Calculated properties

Crystal & Space group & Case & Functional & Remark & Result \\
\hline
La_Ti in the TiN(001)/m-HfO2(010)/TiN(001) stack with 3.7 excess O per nm² & - & electrode termination layer at interface 1, bonded to 5 N and 1 O atoms, sheet density 9.4×10¹³/cm² & GGA-PBEsol & one site in one model & lanthanum Bader charge 1.81 e \\
outward H diffusion at stepped Ir(211) & - & H areal density 1.4 nm⁻², initial state: most stable site 2.15–4.3 Å deep, final state: most stable subsurface site ≤ 2.15 Å deep, no tunneling & r2SCAN+rVV10 + harmonic transition-state theory on rescaled rev-vdW-DF2 geometries and vibrations & - & log₁₀(k/s⁻¹) at 200 °C 7.3; log₁₀(k/s⁻¹) at 300 °C 8.2; log₁₀(k/s⁻¹) at 400 °C 8.8 \\
the gas-phase reaction TaCl2 → TaCl + Cl & - & - & PBE0-D3(BJ) & a ground state's spin is unsure & initial-state Ta-Cl bond length for the ligand that is lost 2.280 Å; total Wiberg-Mayer bond order to the leaving ligand 1.00; reciprocal of the compliance constant of the bond that breaks 260 N/m; QTAIM charge of the leaving ligand in the reactant -0.64 e; electronic dissociation energy to unrelaxed fragments 552 kJ/mol \\
amorphous InGaZnO4 of low density (4.75 g/cm³) & - & In atom (with a share of the trapped electrons; neighbours O at 2.13, 2.15, 2.19, 2.22 and 2.46 Å; nearest metal Ga at 2.62 Å; 3.14 Å from the defect) at interstitial H (charge -1; as a hydroxyl; nearest metals Ga at 2.4 Å, Zn at 2.5 Å, In at 2.5 Å, Zn at 3.0 Å and In at 3.0 Å) & LAK on r2SCAN geometries & such values missed their lab check, which had only other elements; a learned potential made the glass; it may ionize in a larger cell; metals trap two of the electrons, and in HSE06 such forms are almost never as stable as charge +1 & C_Q (e²qQ/h) of ¹¹⁵In -159 MHz; quadrupole asymmetry parameter η 0.64 \\
the gas-phase dissociative ionization e⁻ + NbOCl3 → NbCl3⁺ + O + 2 e⁻ & - & - & B2GP-PLYP-D3(BJ)//ωB97X-D3(BJ) & not checked against measurements & thermochemical threshold Eth(0 K) 15.66 eV \\
diamond-cubic Ge & Fd-3m & interstitial H, net spin 0 μB at charge +1 and 1 μB at charge 0 & HISS & one charge is never the lowest (negative U); this method missed its lab check & transition level ε(+1/0) measured from the VBM 0.90 eV; transition level ε(+1/0) measured down from the CBM 0.16 eV \\
gas-phase TiCl4 + SiCl3 abstraction product complex before separation into TiCl3 and SiCl4 & - & 2S+1 = 2 & ωB97X-D3(BJ) & - & length of the Ti–Cl bond that is cleaved in the reaction 3.67 Å; MBO of the Ti–Cl bond that breaks in the reaction 0.02; r_Si–Cl (bond formed during the reaction) 2.00 Å; silicon-chlorine bond order from Mayer analysis for the bond that the reaction forms 1.31 \\
interstitial H near the interface of amorphous Al2O3 on amorphous In3GaZn2O8 & - & 2.8 Å into the amorphous In3GaZn2O8 from interface 1, bonded to 1 O at charge +1, bonded to 1 In + 1 Zn at charge -1 & HSE06 hybrid DFT & one site in one model; one charge is only metastable; its depth differs with its charge; this method missed its lab check & +1/0 CTL referenced to the VBM of amorphous In3GaZn2O8 5.01 eV; trap level (+1/0) below EC of a-In3GaZn2O8 -2.75 eV; +1/0 CTL referenced to the VBM of amorphous Al2O3 4.86 eV; trap level (+1/0) below EC of a-Al2O3 0.58 eV \\
gaseous BrO2⁺ & - & singlet, cation of: bromine dioxide & ωB97X-D3(BJ) & - & ZPVE 0.125 eV \\
bare (111) face of copper & - & reaction [C6H5N]H* + SiH3(NiPr2) → [C6H5N]SiH3* + HNiPr2 (SiH3(NiPr2) = (diisopropylamino)silane) at a full inhibitor layer of aniline (bound by aniline → C6H6N* + ½ H2; 5.4 per nm²), less one molecule per cell,, 1.48 nm² surface unit cell & r2SCAN+rVV10 & not checked against measurements; other bonds change too & ΔE, separated reactants → adsorbed products 0.71 eV; reaction energy from the separated reactants to the separated products 1.20 eV \\
bare TiN(100) & - & reaction MoCl5 → MoCl5* (between the inhibitors) at a full inhibitor layer of 1-hexyne (bound by BuCCH → C6H9* + ½ H2; 5.6 per nm²), 1.78 nm² cell, gas at 10 Pa & transition-state theory on optB88-vdW//r2SCAN+rVV10 & not checked against measurements; from a constrained structure, not a true saddle; other bonds change too; the adsorbed precursor is ionized, so this holds only at about one per cell; the inhibitors move aside, over an unknown barrier; the product can fall back, so it assumes a further step that takes 1 s; the top may be a constrained point on the way into the layer; with estimated vibrations & log10 of the site-normalized net reaction rate in s⁻¹ at 250 °C, with competing channels neglected -1.5; log10 of the site-normalized net reaction rate in s⁻¹ at 400 °C, with competing channels neglected -1.4; log10 of the site-normalized net reaction rate in s⁻¹ at 550 °C, with competing channels neglected -2.3 \\
Mo(110), with half a layer of O in threefold hollows (2×1) & - & O atom (in C5O5W; bonded to C, and to Mo of the surface) of reacted W(CO)6 (split into C5O5W (on Mo and O) and CO (on Mo)), coverage 0.89 per nm² & r2SCAN+rVV10 & other products may be lower & r(O-C) 1.17 Å; adsorbate–surface O–Mo bond length 2.56 Å; height above the topmost non-hydrogen atom of the adsorbate-free surface 1.3 Å \\
gas-phase dissociative ionization e⁻ + Zr(NHMe)(OMe)3 → Zr(OMe)3⁺ + NHMe + 2 e⁻ & - & - & ωB97M-V//ωB97X-D3(BJ) & not checked against measurements & thermochemical threshold Eth(0 K) 9.73 eV \\
a 4-atom Cu cluster on bare InP(110) & - & lowest form found, unreacted with the surface & r2SCAN+rVV10 & this method missed its lab check; an atom lies within the surface; includes the cost of raising sunken adatoms to the surface; rests on an intact structure that is metastable against reacting with the surface & energy gain per atom on clustering of isolated adatoms (positive if clustering is favorable) 0.53 eV \\
unmodified (10-10) surface of B4-type (wurtzite) ZnO & - & reaction Zn(CH3COO)2* + 2 H* (on O) → Zn vacancy holding 2 H + Zn(CH3COO)2(g) at a top Zn atom (originally bonded to 3 O), surface unit cell of 1.34 nm² & ωB97M-V//r2SCAN+rVV10 & not checked against measurements; a state may be metastable & etch product desorption energy 3.75 eV \\
entrance-channel complex of the gas-phase AlH(CH3)2 + Si2Cl6 → AlH(SiCl3)(CH3) + SiCl3CH3 silylation & - & 2S+1 = 1 & ωB97X-D3(BJ) & - & r_Si–C (bond formed during the reaction) 4.71 Å; silicon-carbon bond order from Mayer analysis for the bond that the reaction forms 0.00 \\
bare β-Ga2O3(010) & - & surface Ga atom (bonded to 4 O; 1.5 Å below the surface's top heavy atom; one of 4 alike) & PBEsol ΔSCF on r2SCAN+rVV10 geometries & its lab check passed, but had no case like this; the surface is metastable, as it has a lower form; its calibration, in a metal, may not carry over & binding energy Eb of the gallium 2p3/2 level with respect to the vacuum level on a scale anchored to one measured peak 1122.76 eV \\
I-substituted Al3Ti(110) (Al-terminated, one Al → I, site depth 4.0 Å) & - & - & BEEF-vdW on rescaled rev-vdW-DF2 geometries & the same calculation in rev-vdW-DF2 missed its lab check on pure metals & I-for-Al substitutional energy with μ(I) = E(HI, gas) − ½E(H2, gas) and μ(Al) = E(solid Al) per atom 2.56 eV \\
gas-phase dissociative ionization e⁻ + Me2NNH2 → CH3NNH2⁺ + CH3 + 2 e⁻ & - & parent molecule: 1,1-dimethylhydrazine & CCSD(T)//ωB97X-D3(BJ) & - & thermochemical threshold Eth(0 K) 9.70 eV \\
the aqueous cleavage of the B-O bond of B(OH)F-OSi(OH)3 (a cluster model of borosilicate glass) by F⁻ & - & 3 further explicit waters, etchant at 1 mol/L, associative path & DLPNO-CCSD(T)/CBS//B3LYP-D4 plus ωB97M-V/SMD solvation & this method missed its lab check; rough, as its top isn't a saddle & largest free energy barrier at 25 °C measured from the reactants or any preceding minimum 97.8 kJ/mol; log₁₀(k_TST/s⁻¹) per bond (25 °C, [etchant] = 1 M) -4.3 \\
rhodium monosilicide(102) surface & Pnma & outer planes as cut: Rh/Rh/Si/Rh at depths of 0.0/0.5/1.1/1.4 Å, axes: 5.6 × 3.1 × 6.4 Å & optB88-vdW//rev-vdW-DF2 & not checked against measurements & E_surf (at mid-range chemical potentials) 2.22 J/m² \\
amorphous In-Ga-Zn oxide (In:Ga:Zn = 1:2:1) & - & O atom (neighbours Ga at 1.90 Å (which has 4 O), In at 2.15 Å (6 O), In at 2.25 Å (5 O)), defect-free, quenched sample 3, 1 eV broadening, energy scale calibrated to ZnO's measured peak & LAK with a full core hole on r2SCAN geometries & such values missed their lab check; a learned potential made the glass & photon energy at which the O K-edge absorption cross section first reaches 0.25 Mb 531.76 eV; absorption-weighted mean photon energy ⟨E⟩ at the O K edge from 528 to 548 eV 538.13 eV; location of the 1st of 2 maxima in the O K-edge absorption cross-section 533.5 eV; energy of the 2nd of 2 peaks in the O K-edge XANES 538.4 eV \\
WOF* on Si-terminated t-WSi2(112) & - & - & detailed balance with unit sticking on rev-vdW-DF2 & this method missed its lab check on binding energies & log10 of the thermal desorption rate constant k_des in s⁻¹ at 200 °C -43.6; log10 of the thermal desorption rate constant k_des in s⁻¹ at 300 °C -32.8; log10 of the thermal desorption rate constant k_des in s⁻¹ at 400 °C -25.2 \\
gaseous GeHMe2Cl⁻ & - & doublet, anion of: chlorodimethylgermane & ωB97X-D3(BJ) & the ion is at best metastable & angle C-Ge-H 102 °; angle Cl-Ge-H 157 ° \\